Simulation summary

1. orthorhombic SnPt2Y2 [Immm]: MACE-MPA-0 (machine-learned potential) energy of formation -1.09 eV per atom
2. tetragonal Ni2LuYSb2 [P-4m2], 2 + 2 superlattice: GGA-PBEsol energy of formation -0.92 eV per atom
3. orthorhombic MoWCSi [Pmm2]: MS0 energy of formation 0.23 eV per atom
4. tetragonal Ga5PAs4 [I-4m2]: r²SCAN energy of formation -0.47 eV per atom
5. triclinic HfK2BaSe3S [P1]: GGA-PBEsol energy of formation -1.49 eV per atom
6. NbOsAs [F-43m]: GGA-PBEsol energy of formation -0.30 eV per atom
7. hexagonal PtTiGe [P-62m]: DFT-LDA (remark: doubtful: it includes the strain energy of another functional's geometry) energy of formation -0.80 eV per atom
8. TaRh2Al [I4/mmm]: HSE (remark: doubtful: it includes the strain energy of another functional's geometry) energy of formation -1.00 eV per atom
9. tetragonal VTaSi2P2 [P4mm]: AM05 energy of formation -0.68 eV per atom
10. PdSeO4 [C2/c]: DFT-LDA (remark: doubtful: it includes the strain energy of another functional's geometry) energy of formation -0.68 eV per atom
11. triclinic InLiAg2Br2Cl4 [P1]: GGA-PBEsol energy of formation -0.97 eV per atom
12. AgPbP [R3m]: DFT-LDA energy of formation 0.37 eV per atom